First-principles data

ωB97M-V//ωB97X-D3(BJ) gives electron-impact ion-pair formation from gas-phase Mo(PF<sub>3</sub>) giving Mo⁺ + PF<sub>3</sub>⁻ (remark: not checked against measurements; a ground state's spin is unsure) an E<sub>th</sub> (thermochemical, 0 K) of 7.32 eV.

ωB97M-V//ωB97X-D3(BJ) gives dissociative electron capture by gaseous TeCl<sub>4</sub> to give TeCl<sub>3</sub> + Cl⁻ (remark: not checked against measurements) an E<sub>th</sub> (thermochemical, 0 K) of -1.12 eV.

PBE0-D3(BJ)//ωB97X-D3(BJ) predicts that the gas-phase dissociative ionization e⁻ + SnMe(NH2)3 → Sn(NH2)3 + CH3⁺ + 2 e⁻ (remark: not checked against measurements) has an E<sub>th</sub> (thermochemical, 0 K) of 12.65 eV.

B2GP-PLYP-D3(BJ)//ωB97X-D3(BJ) predicts that the EI fragmentation pathway GaO + e⁻ → Ga⁺ + O + 2e⁻ (gas phase) (remark: not checked against measurements) has an E<sub>th</sub> (thermochemical, 0 K) of 9.94 eV.

r2SCAN-D4//ωB97X-D3(BJ) gives the gas-phase dissociative ionization e⁻ + GaO2 → GaO + O⁺ + 2 e⁻ (remark: not checked against measurements) an E<sub>th</sub> (thermochemical, 0 K) of 17.04 eV.

PBE0-D3(BJ)//ωB97X-D3(BJ) gives the gas-phase ion-pair formation e⁻ + NiCp → Ni⁺ + Cp⁻ + e⁻ (remark: not checked against measurements) an E<sub>th</sub> (thermochemical, 0 K) of 8.79 eV.

PBE0-D3(BJ)//ωB97X-D3(BJ) predicts that the gas-phase dissociative ionization e⁻ + NbCl4(NHMe) → NbCl3(NHMe) + Cl⁺ + 2 e⁻ (remark: not checked against measurements) has an E<sub>th</sub> (thermochemical, 0 K) of 15.98 eV.

CCSD(T)//ωB97X-D3(BJ) predicts that the gas-phase dissociative ionization e⁻ + Et2O → OEt⁺ (rearranged) + C2H5 + 2 e⁻ (parent molecule: diethyl ether) has an E<sub>th</sub> (thermochemical, 0 K) of 9.93 eV.